Computed values

Ba$_2$PdPH (P2$_1$/m) was studied in DFT-HSE06, where its calculated energy gap equals 0.8 eV.

Within DFT (LDA), a neutral molybdenum antisite on the tellurium site (site 1 of 3) in ordered MoS$_{1.25}$Te$_{0.75}$ (Pm) (24-atom cell) is found to have a net spin magnetization integrated over the cell of 2 μ_B and a largest atomic spin magnetic moment of 1.866 μ_B.

Within r²SCAN+rVV10, intermetallic LaAuCuGa$_2$ (P4/nmm) is found to have a formation energy from the elements of -0.6 eV per atom.

magnesium sulfide (MgS$_2$) (Pa$\bar{3}$) was studied in DFT (LDA), where its calculated minimum vertical band gap equals 2.553 eV.

Within DFT-HSE06, a (100) slab of intermetallic Ni$_7$Al (I4/mmm) (5.2 Å film) (remark: doubtful: the cells may be in different spin or electronic states, so their differences needn't come from the stated change) is found to have a magnetic moment of 0.7 μB/atom.

Within DFT-PBEsol, a manganese-on-cobalt substitution (site 1 of 2) in cobalt nickel silicide (Co$_4$NiSi$_{10}$) (I4/mmm) (12.5% Mn) (remark: doubtful) is found to have a net spin magnetization integrated over the cell of 0.627 μ_B and a largest atomic spin magnetic moment of 0.494 μ_B.

Within DFT-PBEsol, ordered Zn$_{0.8}$Hg$_{0.2}$Se$_{0.2}$Te$_{0.8}$ (Cm) is found to have a mean atomic volume of 28 Å^3/atom.

A selenium-on-aluminum substitution in chalcopyrite copper aluminum sulfide (I$\bar{4}$2d) (1 in 8) was studied in mBEEF, where its largest atomic spin magnetic moment equals 0.198 μ_B.

A gold-on-titanium substitution in D022 titanium trialuminide (I4/mmm) (1 in 9) was studied in r²SCAN+rVV10, where its electronic DOS in a window of about ±0.4 eV centered on the Fermi energy equals 0.419 states/eV per atom.

A (11$\bar{2}$0) slab of zirconium molybdenum aluminum nitride (Zr$_3$MoAl$_2$N$_2$) (P3m1) (4.8 Å film) was studied in DFT-HSE06, where its electronic DOS in a window of about ±0.2 eV centered on the Fermi energy equals 0.361 states/eV per atom.

Within HISS, the (110) surface of FePt4 (I4/m) (13.0 Å film) (remark: doubtful: the cells may be in different spin or electronic states, so their differences needn't come from the stated change) is found to have a magnetic moment of 1.1 μB/atom.

Within OFR2, a neutral titanium antisite on the indium site in titanium indium tin carbide (Ti$_4$InSnC$_2$) (P$\bar{6}$m2) (32-atom cell) is found to have an electronic DOS in a window of about ±0.4 eV centered on the Fermi energy of 0.549 states/eV per atom.

An atomically thin sheet of Mo$_3$S$_5$Te (Cm) (1 layer) was studied in MACE-MPA-0+D3(BJ) (machine-learned potential), where its energy of cleavage equals 0.5 J/m2.

Within DFT-PBEsol, a neutral vacancy on the aluminum sublattice in intermetallic Ca$_3$Mg$_2$Al (Cmmm) (36-atom cell, from the pure elements) (remark: doubtful) is found to have an E$_f$ of 0.8 eV.

Within DFT-PBEsol, intermetallic VFe$_2$PdPt$_5$ (Fmm2) (remark: doubtful) is found to have a mean atomic volume of 14 Å^3/atom.

A (010) slab of NaPSe$_3$ (C2/m) (7.7 Å film) was studied in DFT-HSE06, where its calculated energy gap equals 2.1 eV.

Sr4SnSiO8 (F222) was studied in rigid-ion Morse (force field), where its K$_0$ equals 62 GPa.

Within DFT-PBEsol, a neutral molybdenum antisite on the selenium site (next to 2 Mo and 1 W) in a sheet of tungsten molybdenum vanadium selenide (WMoVSe$_6$) (27-atom cell) (remark: doubtful: the moment doesn't fit the electron count, so bands are partly filled on this k-mesh) is found to have an electronic DOS in a window of about ±0.4 eV centered on the Fermi energy of 0.312 states/eV per atom, a spin polarisation in the vicinity of the Fermi level of -8.16 %, a net spin magnetization integrated over the cell of 0.815 μ_B and a largest atomic spin magnetic moment of 0.343 μ_B.

Within DFT-HSE06, hcp indium (P6$_3$/mmc) is found to have a calculated energy gap of 0.0 eV. Experimentally, In (I4/mmm) has a band gap of 0 eV (a metal, no gap).

Within r²SCAN+D3(BJ), Mo$_2$ReSSe$_5$ (Cm) is found to have a mean atomic volume of 20 Å^3/atom.

A neutral Nb-on-Ta antisite in Ta2Nb5 (C2/m) (28-atom cell) was studied in DFT-r2SCAN (remark: doubtful: the result may have an error that comes from the set-up or the analysis), where its average outward movement of the atoms coordinating the defect site equals 0.004 Å.

Within r²SCAN+D3(BJ), a phosphorus-on-antimony substitution in Bi$_3$SbS$_2$Te$_4$ (Pm) (1 in 4) is found to have a lattice parameter a of 7.234 Å, a lattice parameter b of 4.299 Å, a c lattice constant of 10.47 Å, a mean dopant–neighbour distance over the 6 closest atoms of 3.033 Å and a per-atom volume change ΔV/V$_0$ of 0.433 %.

Within vdW-DF-cx, intermetallic Nb$_2$Au (Fmmm) is found to have an electronic DOS in a window of about ±0.4 eV centered on the Fermi energy of 0.676 states/eV per atom.

Within DFT-PBEsol, a gold-on-zinc substitution in intermetallic MgAgZn$_2$ (I4/mmm) (1 in 16) is found to have an electronic DOS in a window of about ±0.4 eV centered on the Fermi energy of 0.270 states/eV per atom.

Within HISS, a (110) slab of intermetallic LaYAgCu (P4mm) (5.0 Å film) is found to have an electronic DOS in a window of about ±0.2 eV centered on the Fermi energy of 0.887 states/eV per atom.

Within WC, a (110)-oriented film of intermetallic TiTaWAl (about 12 Å thick, with Ga for the outermost Al) is found to have an electronic DOS in a window of about ±0.2 eV centered on the Fermi energy of 0.760 states/eV per atom.

A germanium-on-gallium substitution in PbGaBO$_4$ (Pnma) (1 in 4) was studied in DFT-r2SCAN, where its lattice parameter a equals 6.866 Å, its lattice parameter b equals 5.896 Å, its c lattice constant equals 8.210 Å, its mean dopant–neighbour distance over the 6 closest atoms equals 1.917 Å and its per-atom volume change ΔV/V$_0$ equals -3.535 %.

Within DFT-HSE06, a (10$\bar{1}$1) slab of scandium cobalt germanide (ScCo$_6$Ge$_6$) (P6/mmm) (7.5 Å film) is found to have a calculated energy gap of 0.0 eV.

Within DFT-r2SCAN, a cadmium-on-silver substitution in intermetallic Ba$_2$AgZn$_3$ (Fmmm) (1 in 4) is found to have a lattice parameter a of 9.008 Å, a lattice parameter b of 9.406 Å, a c lattice constant of 16.29 Å, a mean dopant–neighbour distance over the 3 closest atoms of 2.803 Å and a per-atom volume change ΔV/V$_0$ of 0.834 %.

Within GFN1-xTB (tight binding), a tin-on-silicon substitution (site 4 of 5) in Ge$_2$Si$_5$C (Cm) (1 in 30) is found to have an electronic DOS in a window of about ±0.4 eV centered on the Fermi energy of 0.234 states/eV per atom.

Within optPBE-vdW, yttrium selenide (Y$_3$Se$_2$) (R$\bar{3}$m) is found to have an electronic DOS in a window of about ±0.2 eV centered on the Fermi energy of 0.921 states/eV per atom.

Within HSE06+D3(BJ), a sheet of Ti3VTe8 (R-3m) (2 layers) is found to have a calculated energy gap of 0.0 eV.